First-principles data

formula; theory; remark; activation barrier from the separately adsorbed reactants [eV]
*CH₃CO + *O → *CH₂CO + *OH on Ru(0001); optB88-vdW//rev-vdW-DF2; "the same calculation in rev-vdW-DF2 missed its lab check; the barrier may be too low, as DFT didn't follow the whole path"; 1.45
the reaction RhCl(CO)2* + AlH3* → AlH3Cl* + Rh(CO)2* on Rh(111); RPBE//rev-vdW-DF2; -; 0.90
cyclo[C(CHCH)CHCHCHCH]* + O* → cyclo[C(CHC)CHCHCHCH]* + OH* on Mo(110); RPBE//rev-vdW-DF2; -; 1.32
the reaction cyclo[CCHCHCHCHCH]* + O* → cyclo[CCCHCHCHCH]* + OH* on Ir(111); RPBE//rev-vdW-DF2; -; 1.52